Simulation summary

| crystal | symmetry | method | result |
|---|---|---|---|
| Hg₄SeS₃ | Amm2 | r2SCAN | highest Γ-point phonon frequency of the simulation cell 274.7 cm^-1; formation energy referenced to the P42/mnm phases of HgS and HgSe 4.239 meV per atom |
| cadmium hafnate (CdHfO₃) | R3c | HSE06 | highest Γ-point phonon frequency of the simulation cell 774.6 cm^-1 |
| BaMgN12 | F222 | PBEsol+D3 | highest Γ-point phonon frequency of the simulation cell 2132 cm^-1 |
| AlY₃Se₂ | C2/m | PET-MAD-S 1.6 (machine-learned potential) | highest Γ-point phonon frequency of the simulation cell 309.0 cm^-1 |